First-principles data

r2SCAN+D4 run on SbAsTe2Se (space group R3m) finished: energy of formation = -0.11 eV per atom
r2SCAN+rVV10 run on RbHSe·H2O (space group Cmc21) finished: density = 2.92 g/cm³, energy above competing phases = 17 meV/atom, cohesive energy = 3.16 eV/atom
r2SCAN+rVV10 run on LiAgTe (space group I4/mmm) finished: density = 4.15 g/cm³, energy above competing phases = 216 meV/atom, cohesive energy = 2.85 eV/atom
r2SCAN+U run on Fe2CrO3F3 (space group R-3) finished: energy of formation = -2.23 eV per atom
DFT (PBE) run on CsPdF3 (space group P63/mmc) finished: net moment = 0.00 μB per atom
hybrid DFT (HSE06) run on BaOs2O6 (space group P-31m) finished: computed band gap = 2.16 eV
r2SCAN with independent particles and HSE06's gap run on lanthanum metaborate (space group C2/c), gap: HSE06, wavelength: 589, thickness: 500 finished: electronic permittivity by independent particles = 2.91
DFT (r2SCAN) run on SrMo2O7 (space group Cmme) finished: shear modulus = 15 GPa, Young's modulus = 37 GPa
DFT (r2SCAN) run on beryllium metaphosphate (space group C2) finished: density = 1.86 g/cm³, energy above competing phases = 46 meV/atom, cohesive energy = 5.53 eV/atom
r2SCAN+U run on MgNiF5 (space group P-1) finished: largest atomic moment = 1.73 μB, magnetisation = 0.12 T, lead of parallel spins over the best other order = 0.0 meV per magnetic atom
r2SCAN+rVV10 run on KLaO2 (space group R-3m) finished: energy of formation = -2.91 eV per atom
DFT (PBE) run on PdCl2 (space group R-3) finished: net moment = 0.00 μB per atom
r2SCAN+rVV10 run on SiH5SBr (space group Cm) finished: net moment = 0.00 μB per atom
r2SCAN+rVV10 run on MgSeO3·H2O (space group Pmn21) finished: computed band gap = 5.11 eV
r2SCAN+rVV10 run on PbLu2Te4 (space group C2/m) finished: volume = 34.1 Å³ per atom
r2SCAN+U run on Cu4CoO5 (space group C2/c) finished: net moment = 0.00 μB per atom